Simulation summary

| formula | symmetry | case | theory | ionization potential [eV] |
|---|---|---|---|---|
| beta-Si3N4 | - | (0001) face, d_slab = 5.8 Å | PBE0@PBE | 7.5 |
| SnGeS4 | P2/m | two-dimensional crystal, 1 ML | PBE0@PBE | 7.4 |